First-principles data

BaGe2 [Pnma] was studied in derived from AMSET without the carriers' screening of phonons (r2SCAN's bands fitted to HSE06's, with spin-orbit coupling), and from the phonons' Boltzmann equation (r2SCAN+rVV10), where its maximum n-type thermoelectric figure of merit at 600 K (κ_L scaled from 300 K) equals 0.791. Within Boltzmann equation in r2SCAN, tetragonal Ag6Pb3ZnFe2S12 [I-4, tetragonal] (remark: without scattering by electrons or spins; metallic, and in good metals electrons carry most of the heat; the lattice part leaves out scattering by electrons, so may be too high) is found to have an anisotropy factor κ_lat(max)/κ_lat(min) at T = 300 K from the BTE with the r2SCAN meta-GGA of 1.19, a lattice thermal conductivity along the least conductive direction at 300 K (BTE, r2SCAN) of 0.62 W/mK and an isotropic average of the lattice thermal conductivity at 300 K at the r2SCAN level of 0.703 W/mK.